DFT results

DFT-r2SCAN run on ReFeP(010) slab in Pnma, thickness t = 5.6 Å (remark: doubtful: it includes the strain energy of another functional's geometry) finished: specific surface energy = 2.66 J m-2
DFT-PBEsol run on TiW2Mn, (110) film, about 9 Å thick, with Nb for the outermost Ti finished: workfunction = 4.75 eV
MACE-MPA-0 (machine-learned potential) run on ZrIn2Ga in P4/mmm, neutral indium antisite on the gallium site (In_Ga), 32-atom cell, chemical potentials of the pure elements finished: E_f = 0.34 eV
TM run on CsCo2S2(100) slab in I4/mmm, thickness t = 5.6 Å (remark: doubtful: it includes the strain energy of another functional's geometry) finished: specific surface energy = 0.76 J m-2
vdW-DF3-opt1 run on RuPt(110) slab in P4/mmm, thickness t = 5.7 Å finished: workfunction = 5.41 eV
DFT-r2SCAN run on PbSnSSe in P2/m, neutral lead monovacancy (V_Pb) (next to 4 S and 2 Se), 32-atom supercell finished: average outward displacement of the defect's nearest neighbors = 0.088 Å, maximum host-atom displacement = 0.217 Å
MACE-MPA-0 (machine-learned potential) run on Ti5Ru4Pd in P4/mmm, neutral Ru vacancy (site 1 of 2), 40-atom cell, from the pure elements finished: E_f = 2.72 eV
N12 run on LaMnAl3 in Pm-3m, neutral Al-on-La antisite, 40-atom cell, from the pure elements finished: E_f = 3.78 eV
DFT-PBEsol run on CaTiF6 in R-3, substitutional tantalum on the titanium site (Ta_Ti), 1 in every 4 substituted finished: cell length a = 5.790 Å, c = 14.32 Å, mean distance between the dopant and its 6 nearest neighbours = 1.930 Å, relative change in mean atomic volume = 0.692 %
HSEsol run on PtGe2(110) slab in Pnnm, thickness t = 8.5 Å finished: workfunction = 4.37 eV
GAM run on MnNi3 in I4/mmm finished: electronic DOS in a window of about ±0.2 eV centered on the Fermi energy = 0.874 states/eV per atom, DOS spin polarization near EF = -58.80 %, maximum atom-resolved spin moment = 3.525 μB [measured: MnNi3 (phase not stated): ordered moment 3.2 μB (for Mn, ordered alloy, approximate, neutron diffraction and magnetization)]
DFT-HSE06 run on IrB2 in Pmmn finished: electronic DOS in a window of about ±0.4 eV centered on the Fermi energy = 0.222 states/eV per atom